First-principles data

## the gas-phase reaction Ru3(CO)12 → Ru3(CO)11 + CO
r2SCAN-D4//PBE0-D3(BJ) results
remark: the same calculation in ωB97M-V missed its lab check
molar enthalpy of reaction at 298 K: 160.7 kJ mol⁻¹

## the gas-phase reaction GaEt3 + H2O → GaEt2(OH) + C2H6
ωB97M-V//PBE0-D3(BJ) results
remark: not checked against measurements
reaction enthalpy change, ΔH_rxn (298 K): -88.5 kJ mol⁻¹
ΔG (298 K, 1 bar): -90 kJ mol⁻¹
ΔG (500 K, 1 bar): -92 kJ mol⁻¹
ΔG (700 K, 1 bar): -94 kJ mol⁻¹

## gas-phase reaction SeHCl → Se + HCl
PBE0-D3(BJ) results
remark: not checked against measurements
reaction enthalpy change, ΔH_rxn (298 K): 140.6 kJ mol⁻¹
entropy of reaction, ΔS_rxn (T = 298 K, P = 1 bar): 100 J/(mol K)

## the gas-phase reaction Zr(iPr)(OMe)3 → ZrH(OMe)3 + propene
CCSD(T)//PBE0-D3(BJ) results
remark: not checked against measurements
reaction enthalpy change, ΔH_rxn (298 K): 99.9 kJ mol⁻¹

## gas-phase reaction Al(CH3CH(CH2)CH3)2Cp → Al(CH3CH(CH2)CH3)2 + Cp
rev-vdW-DF2//PBE0-D3(BJ) results
remark: not checked against measurements
molar enthalpy of reaction at 298 K: 315.9 kJ mol⁻¹

## gas-phase reaction In(OtBu)3 → In(OH)(OtBu)2 + Me2C=CH2
ωB97M-V//PBE0-D3(BJ) results
remark: not checked against measurements
reaction enthalpy change, ΔH_rxn (298 K): 67.1 kJ mol⁻¹
ΔG (298 K, 1 bar): 7 kJ mol⁻¹
ΔG (500 K, 1 bar): -36 kJ mol⁻¹
ΔG (700 K, 1 bar): -79 kJ mol⁻¹

## gas-phase reaction SiCl(CH3)3 + Si(OH)(CH3)(OSiH3)2 → Si(CH3)(OSiH3)2(OSi(CH3)3) + HCl, second reactant: a molecular model of a silanol beside a methyl; surface modeled: a low-k organosilicate
r2SCAN-D4//ωB97X-D3(BJ) results
remark: not checked against measurements
enthalpy change from reactants to products at 298 K: -18.7 kJ mol⁻¹

## gas-phase reaction Sn(OtBu)4 + H2O → Sn(OH)(OtBu)3 + tBuOH
ωB97M-V//PBE0-D3(BJ) results
remark: not checked against measurements
reaction enthalpy change, ΔH_rxn (298 K): 12.5 kJ mol⁻¹
ΔG (298 K, 1 bar): -4 kJ mol⁻¹
ΔG (500 K, 1 bar): -18 kJ mol⁻¹
ΔG (700 K, 1 bar): -33 kJ mol⁻¹